compound & case & theory & d$_{min}$(Ag-Al) [Å] & d$_{min}$(Ag-Ni) [Å] & extra boundary-normal displacement of the grains compared with the clean boundary (positive = expansion) [Å] \\
\hline
silver replacing aluminum at a Σ5 (310)[001] symmetrical tilt boundary in CsCl-structured NiAl & number of solute atoms per unit GB area = 1.29 nm⁻² & r²SCAN & 2.45 & 2.60 & 0.02 \\